{"formula": "pentatitanium trisilicide", "sg": "P63/mcm", "case": "interstitial F diffusion, in the direction of most rapid transport, [001]", "xc": "PBEsol + harmonic transition-state theory on rescaled r2SCAN geometries and vibrations", "remark": "not checked against measurements", "log₁₀[D(100 °C)/(m² s⁻¹)]": -31.1, "log₁₀[D(400 °C)/(m² s⁻¹)]": -20.2, "log₁₀[D(800 °C)/(m² s⁻¹)]": -15.2, "activation energy for diffusion from the Arrhenius slope at 400 °C [eV]": 1.81, "base-10 logarithm of the Arrhenius prefactor for diffusion in m²/s at 400 °C": -6.7}